With transition-state theory on rev-vdW-DF2//r2SCAN+rVV10, we obtain for the reaction PH2* → PH* + H* (decomposition of an adsorbed fragment; the group's H moves to a surface Si atom that is two bonds from its site, and its P atom bonds to a surface Si atom that is two bonds from its site) at the two atoms of one dimer (Si-PH2 and Si-H) on otherwise bare Si(001)-(2×1) strained −1.5% in plane (A = 2.29 nm² per surface cell) (remark: r2SCAN+rVV10 missed its lab check on barriers; a bare dimer is flat rather than buckled in some state) a log10 of the rate constant in s⁻¹ at 400 °C of 5.9, a log10 of the rate constant in s⁻¹ at 600 °C of 7.4, a log10 of the rate constant in s⁻¹ at 800 °C of 8.4 and a log10 of the rate constant in s⁻¹ at 1000 °C of 9.1. Calculations on the reaction O-SiMe3* + Si2Cl6 → O-Si(SiCl3)Cl2* + SiMe3Cl (inhibitor's displacement; following O-H* + SiMe3(NMe2) → O-SiMe3* + HNMe2; the grafted Si is bonded to one O of the surface; SiCl3 = trichlorosilyl) on α-cristobalite SiO2(101) with 4.9 single silanols per nm² (1.63 nm² cell) with transition-state theory on HSE06-D3(BJ)//r2SCAN+rVV10 (remark: not checked against measurements) yield a common logarithm of the rate constant in s⁻¹ for the adsorbed reactant to cross the barrier at 100 °C of -30.6, a common logarithm of the rate constant in s⁻¹ for the adsorbed reactant to cross the barrier at 200 °C of -22.0, a common logarithm of the rate constant in s⁻¹ for the adsorbed reactant to cross the barrier at 300 °C of -16.4 and a common logarithm of the rate constant in s⁻¹ for the adsorbed reactant to cross the barrier at 400 °C of -12.4. With transition-state theory on rev-vdW-DF2//r2SCAN+rVV10, we obtain for the reaction SiH2* → SiH* + H* (decomposition of an adsorbed fragment; the group's H moves to a surface Ge atom that is bonded to its site) bridging neighbouring atoms of two dimers in one row (Ge and Ge) on otherwise clean Si(001)-(2×1) with a Ge top layer (A = 2.36 nm² per surface cell) (remark: r2SCAN+rVV10 missed its lab check on barriers; the reference surface relaxed to a lower form) a log10 of the rate constant in s⁻¹ at 400 °C of 5.0, a log10 of the rate constant in s⁻¹ at 600 °C of 6.9, a log10 of the rate constant in s⁻¹ at 800 °C of 8.1 and a log10 of the rate constant in s⁻¹ at 1000 °C of 8.9.